Within DFT-PBE, CeMgAg2 (space group Fm-3m) is found to have a bulk modulus of 57 GPa.
monoclinic V2O3 was studied in r²SCAN+U, where its bulk modulus equals 216 GPa. Experimentally, V2O3 (karelianite, R-3c) has a bulk modulus of 171 GPa (isothermal, pressure derivative assumed 4, high-pressure XRD).